PBEsol on rescaled r2SCAN geometries gives brittle cleavage along a (100) sheet of Si solutes occupying Ti lattice sites in TiN [#225] (areal density of Si 2.79 per nm² (1 every 4 planar primitive cells), neutral cell, cut across a 2.12 Å interlayer gap, mixed Ti/N termination on each face) (remark: not checked against measurements) a change in the relaxed work of separation per Si atom (its segregation energy from the crystal to the new surface, negative if it embrittles) of 0.10 eV, a relative change in the relaxed work of separation (from the pure crystal's) of 1.6 % and a relaxed work of separation (both faces together) of 3.03 J/m².

r2SCAN+rVV10//rev-vdW-DF2 predicts that the reaction Ni(tmeda)Cl2* → NiCl2* + tmeda* on Al-terminated Ni2Al3(10-11) (tmeda: tetramethylethylenediamine) (remark: this method puts whole depositions too far uphill; may be bound too weakly, as this method favours another spin) has a reaction energy (each species adsorbed separately) of -0.17 eV.

r²SCAN gives an O atom (bonded to 1 Ga and 3 Zn; 3.42 Å from the defect) at interstitial H (charge +1; as a hydroxyl; nearest metals Zn at 2.4 Å, Zn at 2.6 Å, Ga at 2.6 Å, In at 2.8 Å and Ga at 2.8 Å) in amorphous In-Ga-Zn-O (In:Ga:Zn = 1:1:2) (remark: such values missed their lab check; a learned potential made the glass) a quadrupole coupling C_Q of ¹⁷O of 3.72 MHz and a field-gradient asymmetry η of 0.12.

transition-state theory on HSE06-D3(BJ)//r2SCAN+rVV10 predicts that the reaction O-Zr(NMe2)3* + H2O → O-Zr(NMe2)2(OH)* + HNMe2 (co-reactant's ligand exchange; following O-H* + Zr(NMe2)4 → O-Zr(NMe2)3* + HNMe2; the grafted Zr is bonded to two O of the surface) on hydroxylated monoclinic HfO2(-111), with 2.3 terminal OH and 2.3 bridging OH per nm² (1.31 nm² cell) (remark: r2SCAN+rVV10 missed its lab check on barriers; the barrier may be largely the molecule's release from another site) has a log10 of the rate of crossing the barrier in s⁻¹ (from the gas at 1 Torr, per free site, 300 °C) of 0.1, a log10 of the rate of crossing the barrier in s⁻¹ (from the gas at 1 Torr, per free site, 400 °C) of 0.4, a log10 of the rate constant of crossing the barrier in s⁻¹ (from the adsorbed state, 100 °C) of -5.3, a log10 of the rate constant of crossing the barrier in s⁻¹ (from the adsorbed state, 200 °C) of -1.5, a log10 of the rate constant of crossing the barrier in s⁻¹ (from the adsorbed state, 300 °C) of 1.0 and a log10 of the rate constant of crossing the barrier in s⁻¹ (from the adsorbed state, 400 °C) of 2.8.

r2SCAN molecular dynamics predicts that a lattice Si atom given an initial recoil energy in Si2N2O (sinoite-type, a > b > c, 3 N + 1 O coordinated site, 200 atoms, T = 0 K, PKA direction [-1 -0.34 0.94], 36° off the closest bond, passing 0.9 Å from the N atom 3.8 Å ahead, one run with a 32.6 eV recoil) has a kinetic energy of the struck atom (at 37.44 fs) of 6.01 eV, a kinetic energy of the struck atom (at 56.47 fs) of 2.20 eV, a kinetic energy of the struck atom (at 81.71 fs) of 1.69 eV, a kinetic energy of the struck atom (at 124.68 fs) of 0.68 eV, a kinetic energy of the struck atom (at 185.62 fs) of 0.35 eV and a kinetic energy of the struck atom (at 276.77 fs) of 0.35 eV.

r²SCAN gives interstitial Cl in amorphous InGaZnO4 of low density (4.75 g/cm³) (at a site where it rests at charge -1 as a chloride ion, with Cl bonded to Zn at 2.36 Å, In at 2.50 Å, Fermi level at the conduction band minimum, against ½Cl2) (remark: a learned potential made the glass; not checked against measurements; one site in one model) a formation energy (charge -1) of -2.50 eV.

rev-vdW-DF2 predicts that the reaction Ti(N(CH3)2)2Cl2* → Ti(CH3NCH2)(N(CH3)2)Cl2* + H* on Al-terminated Al3Ti(110) precovered with 7.1 CH3 per nm² (1.4 nm² cell) (remark: this method missed its lab check on clean surfaces' barriers; the layer has a lower arrangement that the search missed; the program warned about an electronic state; the search may have missed a lower arrangement of the layer; the layer is metastable) has an energy of the transition state relative to the gas-phase reactant of 1.41 eV.

rev-vdW-DF2 gives the band of the skeletal bend at C bonded to three C and Pt (mixed with the skeletal bend at Ir bonded to C and 9 Ir; skeletal bend at CH bonded to two C, Ir and Pt; the highest in wavenumber of 3 such; one mode per cell) at the reacting site after the step Pt(MeCp)Me3 → C9H15Pt* + H* (Pt(MeCp)Me3 dissociates at a C-H bond of the ring's methyl) on uncovered (111) face of iridium (1.0 nm² per periodic cell) (remark: not checked against measurements; the product may have lower forms) an infrared intensity (per cell, field normal to the surface) of 0.0 km/mol.

HSE gives a-InGaZnO (In:Ga:Zn = 1:2:1) with one O atom replaced by N (3-fold O site, pre-defect distances 1.82/1.87 Å to Ga and 2.08 Å to In) (remark: a learned potential made the glass; not checked against measurements, and a related check on crystals missed; a single hole may be bound too weakly; one site in one model; includes a lasting rearrangement of the glass) a transition level below conduction band (+1/0) of 1.30 eV and a transition level above valence band (+1/0) of 1.45 eV.

r2SCAN molecular dynamics gives a lattice Sb atom given an initial recoil energy in GaSb [#216] (E_PKA = 13.1 eV, single run, coordination 4 Ga, 144-atom box, 0 K, recoil angle ≈3° to [100] and 52° to a PKA-to-neighbor bond vector, impact parameter b = 2.0 Å for Ga 4.7 Å ahead) a distance of the struck atom from its site (at 7.68 fs) of 0.35 Å, a distance of the struck atom from its site (at 10.2 fs) of 0.46 Å, a distance of the struck atom from its site (at 15.39 fs) of 0.68 Å, a distance of the struck atom from its site (at 23.66 fs) of 1.01 Å, a distance of the struck atom from its site (at 35.94 fs) of 1.46 Å and a distance of the struck atom from its site (at 53.35 fs) of 2.01 Å.

r2SCAN+rVV10 gives a single tin adatom at the B-type step edge, with its triangular microfacet, on titanium (0001) (remark: the adatom is metastable, as it's lower once it enters or rearranges the surface) an energy at the step's foot relative to the terrace of -0.722 eV.

optB86b-vdW on r2SCAN geometries predicts that the Ag_Si defect in Ni2Si [#62] (remark: not checked against measurements) has a solution energy (against bulk Ag and bulk Si) of 2.29 eV.

r2SCAN+rVV10 predicts that the reaction O-Mn(C5H5)* + H2S → O-Mn(SH)* + CpH (co-reactant's ligand exchange; following O-H* + MnCp2 → O-Mn(C5H5)* + CpH; the grafted Mn is bonded to one O and one OH of the surface) on low-cristobalite SiO2(101) with 4.9 single silanol groups per square nanometre (in-plane supercell area 1.63 nm²) (remark: the reference surface isn't in its lowest form; the reference surface relaxed to a lower form) has a zero-point correction to the activation barrier (from the adsorbed state) of -0.09 eV, a zero-point correction to the transition-state energy (relative to the separated reactants) of -0.02 eV, a zero-point correction to the adsorption energy before reaction of 0.07 eV and a zero-point correction to the reaction energy (from the separated reactants to the separated products) of 0.09 eV.

unimolecular rate theory on PBE0-D3(BJ) gives gaseous CHCCHCCO (10 Pa in 100 Pa of N2) (remark: the same calculation in ωB97M-V missed its lab check on main-group rates; faster routes may be missing) a log10 of an upper bound on the total one-step unimolecular decomposition rate in s⁻¹ (100 °C) of -28.3, a log10 of an upper bound on the total one-step unimolecular decomposition rate in s⁻¹ (200 °C) of -18.8, a log10 of an upper bound on the total one-step unimolecular decomposition rate in s⁻¹ (300 °C) of -12.6, a log10 of an upper bound on the total one-step unimolecular decomposition rate in s⁻¹ (400 °C) of -8.2 and a temperature at which an upper bound on the total one-step unimolecular decomposition rate reaches 0.01 s⁻¹ of 625 °C.

r²SCAN gives a Zn atom (neighbours O at 1.91, 1.97, 1.99 and 2.00 Å; nearest metal Ga at 2.97 Å; 3.87 Å from the defect) at an O vacancy holding one H (charge 0; as H on metal; the missing O was bonded to 1 In, 1 Ga and 1 Zn; nearest metals Ga at 2.1 Å, Zn at 2.2 Å, In at 2.5 Å, Zn at 3.0 Å and Zn at 3.5 Å) in amorphous In-Ga-Zn-O (In:Ga:Zn = 4:2:3) (remark: not checked against measurements; a learned potential made the glass; it may ionize in a larger cell; the isotropic part lacks core polarization; this form is never the stable one in HSE06) an isotropic ⁶⁷Zn hyperfine coupling of 16.9 MHz, a principal ⁶⁷Zn hyperfine value (smallest in size) of 15.8 MHz, a principal ⁶⁷Zn hyperfine value (middle in size) of 16.2 MHz and a principal ⁶⁷Zn hyperfine value (largest in size) of 18.8 MHz.

ωB97M-V/C-PCM//B3LYP-D4 gives the GeH2F-SiH3 + HO2⁻ reaction in aqueous solution (Ge–Si bond oxidation, SiGe cluster model) (stepwise oxidation mechanism, 3 additional explicit waters, etchant concentration 1 mol/L) (remark: this method missed its lab check; counts from a minimum that may not be reached; ωB97M-V's barriers for Ge and SiGe are far above those from measured etch rates) a Gibbs energy barrier at 25 °C (largest rise from the reactants or any minimum reached first, even off the path) of 36.4 kJ/mol and a log10 of the Eyring rate per bond in s⁻¹ (25 °C, 1 mol/L of etchant) of 6.4.

r2SCAN+rVV10 predicts that the band of the antisymmetric C-H stretch of CH3 bonded to N (4 modes per cell) at the reacting site after the step SiMe3(NMe2) → SiMe3* + NMe2* on uncovered (111) face of silver (1.2 nm² per periodic cell) (remark: the product may have lower forms) has a mean length of the stretching bonds of 1.102 Å and a Cartesian force constant between the bond's two atoms (along the bond) of 26.9 eV/Å².

rev-vdW-DF2 gives an ordered monolayer of the phosphonic acid C12H27O3P (R-PO(OH)2 → RPO3H* + ½ H2, R = dodecyl) on bare Ru(0001) (remark: this kind of calculation missed its lab check) a packing density with the lowest energy per molecule (out of 3.17, 3.97 and 4.54) of 4.54 molecules/nm².

HSE predicts that a C dangling bond (backed by three Si) near the interface of SiO2 on 4H-SiC(1-100) (1.2 Å into the 4H-SiC from interface 2, total charge 0, reaction: C• + H2 → C-H + H) (remark: one path at one site in one model; this method missed its lab check) has an energy of the initial state relative to the neutral dangling bond alone and H2 in the gas of -0.01 eV, an energy of the transition state relative to the neutral dangling bond alone and H2 in the gas of 0.76 eV, an energy of the final state relative to the neutral dangling bond alone and H2 in the gas of 0.12 eV and a reaction energy from separated reactants to separated products of 0.11 eV.

r2SCAN+rVV10 predicts that Ga-doped anatase TiO2 with 2 Ga substituting for Ti and 1 oxygen vacancy per 24 formula units (most stable configuration found, stress-free, Pm symmetry) (remark: not checked against measurements) has a calculated band gap of 2.71 eV.

r²SCAN predicts that an O atom (bonded to 2 Ga and 1 Zn at 1.83 to 1.89 Å) in amorphous Ga-Zn oxide (Ga:Zn = 1:2) (defect-free, quenched sample 3) (remark: such values missed their lab check; a learned potential made the glass) has a quadrupole coupling C_Q of ¹⁷O of 5.95 MHz and a field-gradient asymmetry η of 0.30.

r2SCAN+rVV10 gives a neutral C atom on Sb's site in GaSb(110) clean surface (in-plane supercell area 1.58 nm²) a mean length of the C atom's bonds to the host (in the top atomic layer) of 1.98 Å, a mean length of the C atom's bonds to the host (in the second atomic layer) of 2.04 Å, a mean length of the C atom's bonds to the host (in the third atomic layer) of 2.06 Å, a mean length of the C atom's bonds to the host (in the fourth atomic layer) of 2.06 Å and a mean length of the C atom's bonds to the host (in the sixth atomic layer) of 2.06 Å.

RPBE on r2SCAN geometries predicts that vacancy-mediated scandium diffusion in ZrSi2 [#63] (replacing Zr, paired with a vacancy on the Zr sublattice, axis lengths c < a < b) (remark: not checked against measurements; activation energies built on it missed their lab check) has a migration barrier (along [100]) of 4.81 eV, a upper bound on the migration barrier (within the (010) plane) of 4.88 eV, a upper bound on the migration barrier (in all three dimensions) of 5.14 eV and a top of the highest hop in which the guest moves (above the lowest guest-vacancy pair) of 4.66 eV.

ωB97M-V/SMD//B3LYP-D4 gives the second transition state in the aqueous cleavage of the B-O bond of B(OH)2-OSi(OH)3 (a cluster model of borosilicate glass) by HF2⁻ (no further explicit waters, etchant at 1 mol/L, associative path; at this point: B-O breaks and H transfer) a B-O Wiberg bond order (bond to the leaving group) of 0.18, an intrinsic atomic orbital charge on the central B of 1.02 e and an intrinsic atomic orbital charge on the leaving O of -0.96 e.